DFT results

| formula | space group | case | method | electronic DOS in a window of about ±0.4 eV centered on the Fermi energy [states/eV per atom] |
|---|---|---|---|---|
| CaPdZn11 | P-1, #2 | Cu on the Zn site (Cu_Zn) (next to 1 Ca, 1 Pd and 12 Zn), sublattice concentration 1/22 | WC | 0.331 |
| Y4PdNi | C2/c | - | HSE06 | 0.904 |
| LaFeSi | P4/nmm, #129 | - | HSE06 | 0.621 |
| Co4Hf2Si3Ge | Amm2, #38 | - | HISS+SOC | 0.271 |
| Ta3Cu | Pm-3n | - | HSE06 | 0.985 |
| MgRh6Si4 | P-6m2, #187 | neutral Si-on-Rh antisite (Si_Rh) (5-fold site), 33-atom supercell | LDA | 0.345 |
| Ti2PBi | P6_3/mmc, #194 | neutral Bi-on-P antisite (Bi_P), 32-atom supercell | GGA-PBEsol | 0.532 |
| Ca2AuCu | P4/mmm, #123 | neutral vacancy on the Au sublattice (V_Au), 32-atom supercell | BEEF-vdW | 0.666 |
| AuIn2 | I4/mcm | - | r²SCAN | 0.342 |
| W5Mo2C7 | P-6m2, #187 | - | rMGGAC | 0.147 |
| Pd4Cu3As | I4/mmm, #139 | neutral Pd-on-Cu antisite (Pd_Cu) (next to 1 As, 5 Cu and 8 Pd), 32-atom supercell | r2SCAN+D3(BJ)-ATM | 0.394 |
| LaAu5Ga2Sn | P4/mmm, #123 | - | LDA | 0.397 |